{"compound": "Ba₂CaS₃", "space_group": "Immm", "method": "PET-OMAD-S (machine-learned potential)", "VRH shear modulus G [GPa]": 26.93, "polycrystalline Young's modulus (Hill) [GPa]": 67.62, "νH": 0.255, "polycrystalline longitudinal elastic wave velocity vl [km s⁻¹]": 4.551, "vt (polycrystal) [km s⁻¹]": 2.609, "Debye temperature from elastic constants [K]": 281.7}